With r2SCAN meta-GGA, we obtain for monoclinic SnZrSe4 in C2/m, monoclinic (remark: doubtful: it includes the strain energy of another functional's geometry) a formation enthalpy of -0.92 eV atom⁻¹.